DFT results

## Pt2CuZn (I4/mmm)
WC results
N(E) within ~0.2 eV of EF: 0.368 states/eV per atom
average vF: 7.673 10⁵ m/s